DFT results

crystal; system; functional; remark; diffusion barrier of the Mo_RhV_Rh pair along [-101] [eV]; diffusion barrier of the Mo_RhV_Rh pair along [1-21] [eV]
Mo atom migration along the coincidence-matched Rh(111)/TiN(111) heterointerface with N-terminated TiN; 16:13 coincidence cell, rotation angle 13.9°, TiN strained by -0.4% and -0.4%; RPBE; "the same calculation in r2SCAN missed its lab check; an idealized interface"; 1.88; 1.88